Simulation summary

transition-state theory on optB88-vdW//r2SCAN+rVV10 gives the reaction O-H* + MoO2Cl2 → O-MoO2Cl* + HCl at a full inhibitor layer of 3-hexyne (bound by hexyne + H* → C6H11*; 2.7 per nm²) on amorphous WO3 with 4.1 OH per nm² (a model of tungsten's native oxide) (1.46 nm² cell, gas at 10 Pa) (remark: not checked against measurements; from a constrained structure, not a true saddle; one patch of a glass that a learned potential made; with estimated vibrations) a log10 of the net rate per site in s⁻¹, ignoring competing reactions (250 °C) of -10.9, a log10 of the net rate per site in s⁻¹, ignoring competing reactions (400 °C) of -8.6 and a log10 of the net rate per site in s⁻¹, ignoring competing reactions (550 °C) of -7.2.
optB88-vdW//r2SCAN+rVV10 gives the reaction SiH2(NEt2)2 → SiH(NEt2)2* + H* (SiH2(NEt2)2 = bis(diethylamino)silane) at a full inhibitor layer of butanethiol (bound by BuSH → C4H9S* + ½ H2; 5.7 per nm²), less one molecule per cell, on pristine Ru(0001) (slab cell with a surface area of 1.57 nm²) (remark: not checked against measurements; an unconfirmed saddle) a transition-state energy (relative to the separated reactants) of 0.76 eV and an activation barrier (from the adsorbed state) of 1.67 eV.
r2SCAN+rVV10 predicts that the reaction MoO2Cl2 → MoOCl2* + O* at a full inhibitor layer of pyridine (bound by pyridine → C5H4N* + ½ H2; 4.6 per nm²) on pristine Mo(110) (slab cell with a surface area of 1.54 nm²) (remark: not checked against measurements; other bonds change too; the inhibitors move aside, over an unknown barrier) has a reaction energy (from the separated reactants to the adsorbed products) of -3.25 eV.
transition-state theory on rev-vdW-DF2//r2SCAN+rVV10 gives the reaction O-H* + MoO2(acac)2 → O-MoO2(acac)* + Hacac (MoO2(acac)2 = bis(acetylacetonato)dioxomolybdenum) at a full inhibitor layer of acetic acid (bound by AcOH + OH* → C2H3O2* + H2O; 5.4 per nm²), less one molecule per cell, on amorphous Al2O3 surface with an OH density of 7.2 nm⁻² (1.11 nm² periodic slab, gas held at 10 Pa) (remark: not checked against measurements; one patch of a glass that a learned potential made; the inhibitors move aside, over an unknown barrier; the reference layer relaxed to a lower form; the slab has a lower form; with estimated vibrations) a Arrhenius activation energy of the reaction from the adsorbed state (250 °C) of 2.47 eV, a log10 of the rate constant of the reaction from the adsorbed state in s⁻¹ (250 °C) of -13.6, a log10 of the reverse rate constant in s⁻¹ (250 °C) of 9.6 and a log10 of the reaction probability per collision (250 °C) of -24.8.
r2SCAN+rVV10 gives the reaction MoOCl4 → MoCl4* + O* on clean NiAl (110) facet (slab cell with a surface area of 0.92 nm²) (remark: not checked against measurements) a reaction energy (from the separated reactants to the adsorbed products) of -3.66 eV.
transition-state theory on HSE06-D3(BJ)//r2SCAN+rVV10 gives the reaction O-H* + ZrCl4 → O-ZrCl3* + HCl at a full inhibitor layer of butanethiol (bound by BuSH + OH* → C4H9S* + H2O; 3.3 per nm²) on amorphous HfO2 surface with an OH density of 6.7 nm⁻² (1.19 nm² periodic slab, gas held at 10 Pa) (remark: not checked against measurements; from a constrained structure, not a true saddle; one patch of a glass that a learned potential made; the separated products may be too high; with estimated vibrations) a log10 of the net rate per site in s⁻¹, ignoring competing reactions (150 °C) of 3.2, a log10 of the net rate per site in s⁻¹, ignoring competing reactions (250 °C) of 4.1 and a log10 of the net rate per site in s⁻¹, ignoring competing reactions (350 °C) of 4.1.
transition-state theory on rev-vdW-DF2//r2SCAN+rVV10 predicts that the reaction ZnEt2 → ZnEt* + Et* (ZnEt2 = diethylzinc) at a full inhibitor layer of aniline (bound by aniline → C6H6N* + ½ H2; 4.5 per nm²), less one molecule per cell, on clean TiN (100) facet (1.78 nm² periodic slab, gas held at 10 Pa) (remark: not checked against measurements; its electronic state is in doubt; with estimated vibrations) has a Arrhenius activation energy of the reaction from the adsorbed state (250 °C) of 0.64 eV, a log10 of the rate constant of the reaction from the adsorbed state in s⁻¹ (250 °C) of 7.1 and a log10 of the forward rate per site in s⁻¹, ignoring the reverse reaction (250 °C) of 0.3.
HSE06-D3(BJ)//r2SCAN+rVV10 gives trihydrido(trimethylamine)aluminium adsorbed on a full inhibitor layer of (dimethylamino)trimethylsilane (bound by SiMe3(NMe2) + H* → SiC3H9* + C2H7N; 0.7 per nm²) on methylated amorphous SiO2 (a model of SiOCH), with 2.8 Si-CH3 and 1.4 OH per nm² (1.45 nm² cell) (remark: not checked against measurements; one patch of a glass that a learned potential made; the slab may have a lower form) a molecular adsorption energy (negative if bound) of -0.59 eV.
optB88-vdW//r2SCAN+rVV10 predicts that the reaction O-H* + HfCpCl3 → O-Hf(C5H5)Cl2* + HCl (HfCpCl3 = trichloro(cyclopentadienyl)hafnium) on disordered RuO2 layer on Ru(0001), with 3.8 OH per nm² (a model of ruthenium's native oxide) (slab cell with a surface area of 1.57 nm²) (remark: r2SCAN+rVV10 missed its lab check on barriers; a higher saddle may lie on the way; a structure isn't fully relaxed; includes a change of the surface's moments; its electronic state is in doubt; one patch of a glass that a learned potential made; other bonds change too) has an activation barrier (from the adsorbed state) of 1.48 eV.
transition-state theory on ωB97M-V//r2SCAN+rVV10 gives the reaction Mo(cht)(CO)3 → Mo(cht)(CO)2* + CO (Mo(cht)(CO)3 = tricarbonyl(cycloheptatriene)molybdenum) on hydroxylated (-111) surface of monoclinic ZrO2, with 4.5 bridging OH groups per nm² (1.33 nm² periodic slab, gas held at 10 Pa) (remark: r2SCAN+rVV10 missed its lab check on sticking probabilities; a lower, reacted state exists; the saddle may be that of another motion; with estimated vibrations) a log10 of the reverse rate constant in s⁻¹ (250 °C) of 0.4 and a log10 of the reaction probability per collision (250 °C) of -14.1.
transition-state theory on rev-vdW-DF2//r2SCAN+rVV10 gives bis(cyclopentadienyl)dimethylhafnium adsorbed on a full inhibitor layer of 3-hexyne (bound by hexyne → C6H9* + ½ H2; 2.7 per nm²), less one molecule per cell, on pristine Cu(111) (slab cell with a surface area of 1.48 nm²) (remark: not checked against measurements; with estimated vibrations) a Arrhenius activation energy of molecular desorption (250 °C) of 0.75 eV, a log10 of the rate constant of molecular desorption in s⁻¹ (150 °C) of 8.9, a log10 of the rate constant of molecular desorption in s⁻¹ (250 °C) of 10.6 and a log10 of the rate constant of molecular desorption in s⁻¹ (350 °C) of 11.7.
RPBE//r2SCAN+rVV10 predicts that H2O adsorbed on a full inhibitor layer of 3-hexyne (bound by hexyne → C6H9* + H*; 2.6 per nm²) on clean C54-TiSi2(001) surface (slab cell with a surface area of 1.57 nm²) (remark: r2SCAN+rVV10 missed its lab check on layers' densities and losses; the slab has a lower form) has a molecular adsorption energy (negative if bound) of 0.36 eV.
r2SCAN+rVV10 predicts that the reaction N-H* + Ru(dmbd)(CO)3 → N-Ru(CO)3(dmbd·H)* (Ru(dmbd)(CO)3 = tricarbonyl(2,3-dimethylbutadiene)ruthenium) on β-Si3N4(0001) with 6.0 Si-H and 6.0 NH per nm² (1.50 nm² cell) (remark: not checked against measurements) has a reaction energy (from the separated reactants to the adsorbed products, with the surface annealed) of 0.38 eV.
transition-state theory on optB88-vdW//r2SCAN+rVV10 gives the reaction Ru(dmpd)* + H2 → RuH(dmpd)* + H* (with that H on an atom that held the fragment) on amorphous MoO3 with 4.1 OH per nm² (a model of molybdenum's native oxide), carrying the product of O-H* + Ru(dmpd)2 → O-Ru(dmpd)* + Hdmpd (1.46 nm² periodic slab, gas held at 10 Pa) (remark: not checked against measurements; from a constrained structure, not a true saddle; one patch of a glass that a learned potential made; the precursor's own reaction is doubtful; with estimated vibrations) a Arrhenius activation energy of the reaction from the adsorbed state (250 °C) of 1.15 eV, a log10 of the rate constant of the reaction from the adsorbed state in s⁻¹ (250 °C) of 0.8, a log10 of the reverse rate constant in s⁻¹ (250 °C) of 2.1 and a log10 of the forward rate per site in s⁻¹, ignoring the reverse reaction (250 °C) of -6.9.
HSE06-D3(BJ)//r2SCAN+rVV10 predicts that MoO2Cl2 adsorbed on a full inhibitor layer of aniline (bound by aniline + OH* → C6H6N* + H2O; 4.9 per nm²) on OH-terminated wurtzite ZnO(0001) with a bridging hydroxyl density of 5.6 nm⁻² (slab cell with a surface area of 1.44 nm²) (remark: not checked against measurements; the polar slab has an unscreened field) has a molecular adsorption energy (negative if bound) of -0.44 eV.
rev-vdW-DF2//r2SCAN+rVV10 predicts that the reaction N-H* + MoO2Cl2 → N-MoO2Cl* + HCl on Si(100)(2×1) saturated with one NH2/H pair per dimer (all NH2 on one side of the row) (slab cell with a surface area of 1.18 nm²) (remark: r2SCAN+rVV10 missed its lab check on barriers) has an activation barrier (from the adsorbed state) of 0.48 eV and a transition-state energy (relative to the separated reactants) of -0.60 eV.
optB88-vdW//r2SCAN+rVV10 predicts that the reaction N-H* + MoO2Cl2 → N-MoO2Cl* + HCl on θ-TaN(0001) terminated by a full layer of NH at the next N sites (slab cell with a surface area of 0.89 nm²) (remark: r2SCAN+rVV10 missed its lab check on barriers; its electronic state is in doubt) has a transition-state energy (relative to the separated reactants) of 0.16 eV.
transition-state theory on rev-vdW-DF2//r2SCAN+rVV10 predicts that the reaction SiH2(NEt2)2 → SiH2(NEt2)* + NEt2* (SiH2(NEt2)2 = bis(diethylamino)silane) at a full inhibitor layer of aniline (bound by aniline → C6H6N* + ½ H2; 2.7 per nm²) on bare W(110) (1.48 nm² cell, gas at 10 Pa) (remark: not checked against measurements; the inhibitors move aside, over an unknown barrier; with estimated vibrations) has a log10 of the rate constant of the reaction from the adsorbed state in s⁻¹ (250 °C) of -11.2.
r2SCAN+rVV10 predicts that the reaction Ru(dmbd)(CO)3 → Ru(dmbd)(CO)2* + CO (Ru(dmbd)(CO)3 = tricarbonyl(2,3-dimethylbutadiene)ruthenium) on hydroxyl-covered hexagonal La2O3(0001) (OH coverage 10.0 nm⁻²) (slab cell with a surface area of 1.20 nm²) (remark: not checked against measurements; the slab has a lower form; the surface has many forms, and lower ones may exist) has a reaction energy (from the separated reactants to the adsorbed products) of -0.21 eV, a reaction energy (from the separated reactants to the separated products) of 0.05 eV and a desorption energy of the gaseous product of 0.26 eV.
r2SCAN+rVV10 predicts that the reaction HfCp(NMe2)3 → C11H22HfN3* + H* (by C-H scission; HfCp(NMe2)3 = (cyclopentadienyl)tris(dimethylamido)hafnium) on bare W-terminated WC(0001) (slab cell with a surface area of 0.88 nm²) (remark: crowded by its periodic images) has a C-H distance at the transition state (a bond that the reaction breaks) of 1.52 Å, a lower bound on the transition state's imaginary frequency of 1136 cm-1 and a zero-point correction to the transition-state energy (relative to the separated reactants) of -0.13 eV.
transition-state theory on ωB97M-V//r2SCAN+rVV10 predicts that the reaction O-H* + MoF6 → O-MoF5* + HF on hydroxylated rutile SnO2(110), with 4.7 terminal OH and 4.7 bridging OH per nm² (1.29 nm² cell, gas at 10 Pa) (remark: r2SCAN+rVV10 missed its lab check on sticking probabilities; a lower path may exist; a proton moves first, over the path's highest saddle; includes a surface proton's move; other bonds change too; sensitive to the slab's thickness) has a log10 of the net rate per site in s⁻¹, ignoring competing reactions (150 °C) of 3.8, a log10 of the net rate per site in s⁻¹, ignoring competing reactions (250 °C) of 3.1, a log10 of the net rate per site in s⁻¹, ignoring competing reactions (350 °C) of 2.5 and a log10 of the net rate per site in s⁻¹, ignoring competing reactions (450 °C) of 2.1.
r2SCAN+rVV10 gives the reaction HfCl4 → HfCl3* + Cl* at a full inhibitor layer of aniline (bound by aniline → aniline*; 1.3 per nm²) on pristine Ir(111) (slab cell with a surface area of 1.59 nm²) a Bader charge of the reacting Ir atom at the transition state of 0.12 e, a Bader charge of the reacting Hf atom at the transition state of 2.23 e and a Bader charge of the reacting Cl atom at the transition state of -0.54 e.